Simulation summary

formula, symmetry, system, method, result
potassium tetrafluoronickelate (K2NiF4), Fmmm, "neutral K vacancy, 28-atom cell", PBEsol, mean outward NN displacement Δr around the defect 0.093 Å; max. displacement of host atoms 0.162 Å
CdHgBr4, P-4m2, "Li-on-Cd substitution, under +2% of biaxial strain in the (001) plane, 1 in 4", PBE+D3(BJ), "unit-cell edge length a 4.257 Å; unit cell dimension c 10.71 Å; doped-site bond distance d_avg, averaged over the 4 nearest neighbours 2.522 Å; per-atom volume change ΔV/V0 -3.030 %"